First-principles data

Li2Ga3 (R-3m) was studied in r2SCAN, where its magnetic moment equals 0.00 μB/atom. RbSc(SeO₃)₂ (P6₃mc) was studied in PBE, where its magnetic moment equals 0.00 μB/atom. BaZnSn₂S₆ (P1) was studied in r2SCAN+rVV10, where its magnetic moment equals 0.00 μB/atom. Within PBE, bismuth sesquioxide (Bi₂O₃) (R3̄m) is found to have a magnetic moment of 0.00 μB/atom. Within PBE, Mn₂Au (I4/mmm) is found to have a magnetic moment of 0.00 μB/atom. Within r2SCAN, K5BiO5 (Cm) is found to have a magnetic moment of 0.00 μB/atom. Mn₃O₈ (R3̄m) was studied in r2SCAN+U, where its magnetic moment equals 0.45 μB/atom. YbAu2Si2 (I4/mmm) was studied in r2SCAN, where its magnetic moment equals 0.00 μB/atom. Within r2SCAN, CoO2 (Pbcn) is found to have a magnetic moment of 0.33 μB/atom. AlSiCN (P3m1) was studied in r2SCAN, where its magnetic moment equals 0.00 μB/atom. Within r2SCAN, KIr₂O₆ (P3̄1m) is found to have a magnetic moment of 0.00 μB/atom. KMgInSb2 (P3m1) was studied in r2SCAN+rVV10, where its magnetic moment equals 0.00 μB/atom. Bi₄O₇ (P2₁) was studied in r2SCAN, where its magnetic moment equals 0.00 μB/atom. Within r2SCAN+rVV10, CsFe₂TeSe₂ (Cmcm) is found to have a magnetic moment of 0.00 μB/atom. Ce₃Co₁₁B₄ (P6/mmm) was studied in PBE, where its magnetic moment equals 0.23 μB/atom. In the lab, it shows a saturation moment per atom of 0.271 μB (20 K, neutron diffraction). Within PBE, NaBa2IO6 (Fm-3m) is found to have a magnetic moment of 0.00 μB/atom.